Calculated properties

1. HfZrTi₂S₈ in P3m1, #156, neutral point defect Hᵢ, 36-atom cell, from the pure elements: MACE-MPA-0+D3(BJ) (machine-learned potential) formation enthalpy -0.22 eV
2. chromium in Im-3m, #229, point defect Ti_Cr, 12.5% Ti: r²SCAN electronic density of states near the Fermi level (within about 0.4 eV) 0.630 states/eV per atom
3. Cd₂SeSO₈ in Pm, #6: LDA mean atomic volume 12.4 Å³ per atom
4. ordered Sn₀.₅Ge₀.₅Se₂ in P-3m1, #164, point defect Al_Sn, 1 in 4: MACE-MPA-0 (machine-learned potential) (remark: doubtful: it includes the strain energy of another functional's geometry) ΔE_sub -0.64 eV
5. zinc oxide in F-43m, #216, neutral point defect Va_O, 32-atom cell, Zn-rich: PW91 (remark: doubtful: it includes the strain energy of another functional's geometry) formation enthalpy 1.06 eV
6. ordered Si₀.₅Ge₀.₅ in P-6m2, #187, point defect Mn_Si, 1 in 18: PBE cell length a 3.960 Å, lattice constant c 6.524 Å, doped-site bond distance d_avg, averaged over the 4 nearest neighbours 2.423 Å, change in average atomic volume 0.368 %
7. ScYN₂ in P4/mmm, #123, neutral point defect Scᵢ, 32-atom cell, from the pure elements: SevenNet-l3i5 (machine-learned potential) formation enthalpy 4.33 eV
8. Ge2Si5 in R3m, Al substituting for Si (site 4 of 10), 1 in 30: PBEsol cell length a 3.902 Å, lattice constant c 66.78 Å, doped-site bond distance d_avg, averaged over the 4 nearest neighbours 2.439 Å, change in average atomic volume 0.508 %